Calculated properties

Compound, Symmetry, System, Method, Remark, Result
AlAsGa2P2, No. 44, -, HSE06, -, calculated smallest direct gap 2.549 eV
LiNaNb2O6, Pmm2, -, HSE06, -, calculated bandgap energy 3.23 eV
YRhSi, P4/nmm, -, HSE06, -, bulk elastic modulus 106 GPa
ε-Ag3Sn, -, uniaxial strain ε = -0.75% along [010], TM, doubtful, mean density of states in a window of roughly ±0.2 eV centred on EF 0.251 states/eV per atom